Calculated properties

## Sn2Ir2Ba (space group P4/nmm)
r2SCAN+rVV10 results
compression modulus: 111 GPa